[HSE] RbNa3Te2 (#164), constrained to the RbAg3Te2 lattice (remark: without LO-TO splitting): highest optical phonon frequency at Γ = 338 1/cm